DFT results

Ca2Ir2Si in C2/c by r2SCAN meta-GGA => calculated energy gap 0.00 eV
PbZrO4 in I41/a by an optimally tuned hybrid with spin-orbit coupling => calculated energy gap 3.09 eV